Calculated properties

- 4H-SiC(000-1):H (1 ML, one H per top C atom), etch step (*Si)2CH2 → the surface without it + CH2(g) (CH2 leaving; once the site has reacted with 1 H2), 0.98 nm² slab cell: r²SCAN+rVV10 (remark: on the hexagonally stacked one of this polytype's two terraces) zero-point correction to the reaction energy to the separated products -0.29 eV
- In-Zn-O in the amorphous phase (In:Zn at. ratio 5:1), O atom (bonded to 4 In and 1 Zn; 3.46 Å from the defect) at an O vacancy (charge +2; the missing O was bonded to 2 In and 1 Zn; nearest metals Zn at 2.3 Å, In at 2.5 Å, In at 2.9 Å, Zn at 3.2 Å and In at 3.2 Å): DFT-r2SCAN (remark: not checked against measurements; a learned potential made the glass; without the cell's charged background, about 0.2 eV higher per unit of positive charge; with the core hole its sign may differ) initial-state O 1s core-level binding energy shift relative to the O average in the defect-free film 0.26 eV, initial-state ΔBE(O 1s) vs. the same atom without the defect 0.08 eV
- β-Si3N4(0001) (NH2: 6.0 nm⁻², NH: 6.0 nm⁻²), etch step (*N)2(*NH)Si(SH) + HCl(g) → (*N)2(*NH)SiCl + H2S(g) (HCl replacing SH), A_cell = 1.50 nm²: r²SCAN+rVV10 zero-point vibrational energy (ZPVE) correction to the reaction energy, with reactants and products at infinite separation 0.00 eV
- gaseous VH2, name: vanadium dihydride: binary-encounter-Bethe (BEB) theory on Hartree-Fock orbitals with an ωB97M-V threshold (remark: not checked against measurements; its ionization threshold is unsure) 10 eV total electron ionisation (EI) cross-section 0.126 Å², 12 eV total electron ionisation (EI) cross-section 0.763 Å², 15 eV total electron ionisation (EI) cross-section 1.84 Å², 20 eV total electron ionisation (EI) cross-section 3.19 Å², 30 eV total electron ionisation (EI) cross-section 4.60 Å²
- Mo (Im-3m), (100) cleavage with Zn replacing Mo atoms at the fracture plane, Zn at the cleaved surface after relaxation, Zn areal density 2.52 nm⁻², i.e. 1 per 4 in-plane primitive cells, uncharged cell, interlayer spacing 1.58 Å at the cut: DFT-r2SCAN (remark: r2SCAN probably overstates the clean faces' magnetism) net Bader charge of zinc -0.20 e, minimum Zn-Mo distance 2.716 Å, vertical position of Zn with respect to the outermost host atom (positive outward) 0.18 Å
- OH-terminated α-cristobalite SiO2(101), 4.9 single SiOH/nm², reaction O-Cu(hfac)* + HCOOH → O-Cu(O2CH)* + Hhfac (co-reactant's ligand exchange; following O-H* + Cu(hfac)2 → O-Cu(hfac)* + Hhfac; the grafted Cu is bonded to one O of the surface), in-plane supercell area 1.63 nm²: rev-vdW-DF2//r²SCAN+rVV10 (remark: not checked against measurements) adsorption energy before reaction, E(adsorbed) − E(separated) -0.99 eV, reaction energy from separated reactants to separated products 0.82 eV, best-site reaction energy including product desorption, from separated reactants to separated products (best of the sites found) 0.46 eV, pre-desorption reaction energy, from separated reactants to adsorbed products 0.00 eV, desorption energy of the gaseous product 0.82 eV
- dissociation of adsorbed CH3CH2OH into adsorbed CH2CH2OH and H on CH3-precovered Ru(0001) (5.9 CH3 per nm²), slab cell with a surface area of 1.02 nm²: RPBE//rev-vdW-DF2 (remark: it binds differently on the clean surface) transition-state destabilization relative to the clean surface, both energies referenced to the gas (positive = less stable) 0.67 eV
- interfacial Cr in the Mo(110)/Ti-TiN(111) coincidence interface (Ti-terminated TiN), 0.98 nm² of interface per solute atom, surface cell ratio 14:13, relative rotation 0.8°, residual TiN strain 0.2% / -2.7%: DFT-r2SCAN (remark: not checked against measurements; an idealized interface, with no sites tried inside the TiN) E_seg^FS, solute from a bulk substitutional site in Mo to the Mo fracture surface (negative = binding) -0.38 eV
- uncovered InAs(110) surface, reaction NH3 → NH2* + H* (dissociative adsorption), in-plane supercell area 1.57 nm²: r²SCAN+rVV10 (remark: not checked against measurements) adsorption energy before reaction, E(adsorbed) − E(separated) -1.16 eV, reaction energy from separated reactants to product 0.54 eV, reaction energy relative to the separated reactants, product at the best site found 0.18 eV
- ZrB2 (P6/mmm), Na at an interstitial site: RPBE on r²SCAN geometries (remark: not checked against measurements; may not be converged with the cell's size) solution energy of Na relative to bulk Na 11.70 eV
- a-InGaZnO (In:Ga:Zn = 1:1:2), In atom (bonded to 6 O; 2.88 Å from the defect) at interstitial H (charge +1; as a hydroxyl; nearest metals Ga at 2.4 Å, Zn at 2.5 Å, Ga at 2.7 Å, Zn at 2.8 Å and In at 2.9 Å): DFT-r2SCAN (remark: such values missed their lab check, which had only other elements; a learned potential made the glass; the sign means little, as η is near 1) ¹¹⁵In NMR quadrupolar coupling parameter C_Q -216 MHz, η (EFG) 0.97
- Nb4N3 (I4/mmm), Hf migration by the vacancy mechanism, on Nb's site, paired with a vacancy of Nb: PBEsol on r²SCAN geometries (remark: not checked against measurements) binding energy of the solute–vacancy pair (positive values mean binding) 0.09 eV
- Sn in place of one Ni atom 1.7 Å below the ferromagnetic Ni(100) surface: rev-vdW-DF2 (remark: this method missed its lab check on pure metals) E_f(Sn_Ni) with μ_Sn from bulk α-Sn and μ_Ni from ferromagnetic bulk Ni -0.04 eV, energy of segregation from the corresponding site 5.2 Å deep to this site (negative if favorable) 0.09 eV
- monoclinic HfO2 (P21/c), C on O's site next to S on O's site, charge -1, spin 1/2, on the O site with 4 Hf at a mean 2.20 Å and the O site with 3 Hf at a mean 2.08 Å, about C1 symmetry, nucleus: Hf with 5 O at 2.04 to 2.35 Å, 1 C at 2.17 Å and 1 S at 2.54 Å, 2.17 Å from the atom with the most spin: DFT-HSE06 (remark: this charge is never the stable one) site spin magnetisation (Voronoi-cell integration) 0.021 electrons, net p-electron spin within the atom's projector augmented-wave sphere 0.001 electrons, Nd↑ − Nd↓ in the atom's PAW sphere 0.019 electrons
- TiO2(101) (anatase, clean surface), ordered monolayer of the alcohol C10H5F17O (R-OH → RO* + H*, R = 1H,1H,2H,2H-perfluorodecyl, H* on a surface anion), packing density 2.58 molecules/nm², 1 per supercell: rev-vdW-DF2 (remark: this kind of calculation missed its lab check; such changes were mostly too negative; protons moved, so the layer isn't quite the equation's product) coating-induced vacuum level shift without band bending -0.93 eV
- glassy SiO_x at x = 1.5 (Si44O66 structural model), reaction Si-Si + H2 → Si-H + H-Si of one molecule with one Si-Si bond, minimum from a search over such bonds: r²SCAN on r²SCAN+rVV10 geometries (remark: barely checked against measurements; the glass is a bond-switching model; probably about 0.2 eV too low, to judge by coupled cluster on molecules) energy of the activated complex relative to the free gas and the bare glass 1.85 eV